compound	symmetry	system	functional	result
ordered GeTe₀.₇₅Se₀.₂₅	P2/c	-	G0W0 from r2SCAN (with r2SCAN's spin-orbit coupling added)	calculated lowest direct G₀W₀ quasiparticle gap including SOC 0.51 eV; calculated minimum direct gap minus fundamental gap from G0W0 with spin-orbit coupling 0.01 eV
Ba₃YMg₈(PO₄)₈	P-3	-	r2SCAN0	E_f -2.98 eV/atom
inverse Heusler Mn2CoSi	F-43m	-	DFT-r2SCAN	shear modulus of elasticity 117 GPa; Young's modulus E 284 GPa
barium cadmium selenide BaCdSe₂	Pnma	(112) surface plane	r2SCAN+rVV10	surface energy 0.66 J m⁻²
RbSrCl3	R-3	-	DFT-HSE06	volume 36.9 Å3/atom
silver cadmium indium selenide AgCd₂InSe₄	I-42m	neutral cadmium vacancy, Cd-rich limit	r2SCAN+rVV10	defect formation energy 3.02 eV
palladium indium arsenide PdIn₁₅As₁₆	I-42m	-	r2SCAN+rVV10	calculated bandgap energy 0.00 eV
Cu2SiSe3	Cc	-	r2SCANh	volume 20.7 Å3/atom